DFT results

Within r²SCAN+rVV10, a 6-layer stack of MoS2 in AbA CaC AbA CaC AbA BcB stacking (sites lettered from the bottom, anions in capitals) (remark: not checked against measurements) is found to have a share of the valence band maximum on layer 6 from the bottom of 7 %, a conduction band minimum relative to the vacuum above (at K) of -4.499 eV, a share of the conduction band minimum on layer 1 from the bottom of 0.00 %, a share of the conduction band minimum on layer 2 from the bottom of 50 %, a share of the conduction band minimum on layer 3 from the bottom of 0.00 % and a share of the conduction band minimum on layer 4 from the bottom of 50 %.
Within PBEsol, the band of the bend of SiH bonded to two C and Si (the lower in wavenumber of 2 such; one mode per cell) beside the reacting site before the step C2H2(g) → C2H2* (at the two atoms of one dimer (bare Si and bare Si)) on 3C-SiC(001)-2×1, otherwise H-covered (simulation cell of 1.5 nm²) (remark: less sure, as it couples to atoms that were held) is found to have a harmonic wavenumber of 593 cm-1.